Calculated properties

Q: What does PBEsol give for a substitutional Cd impurity at the Ni site in Ba3Ni2O6 (barium nickel oxide) [#139] (1 in 8) (remark: doubtful)?
A: The near-Fermi-level density of states (DOS, window half-width ≈ 0.4 eV) is 0.580 states/eV per atom, the near-E_F spin polarization is -7.30 %, the net spin magnetic moment per cell is 3.381 μB and the maximum site-projected spin moment is 0.967 μB.

Q: What does LAK give for La2FeRhGe4 [Pm]?
A: The near-Fermi-level density of states (DOS, window half-width ≈ 0.4 eV) is 0.388 states/eV per atom.